When Ca-doped wurtzite ZnO with Ca on 50% of cation sites (stress-free, one quasi-random Zn24Ca24O48 cell) is calculated with r2SCAN+rVV10, the mean Z* of Zn normal to the c axis is 2.01 e, the mean c-axis Born effective charge of Zn is 2.01 e, the mean Z* of Ca normal to the c axis is 2.19 e, the mean c-axis Born effective charge of Ca is 2.33 e, the mean Z* of O normal to the c axis is -2.10 e and the mean c-axis Born effective charge of O is -2.17 e.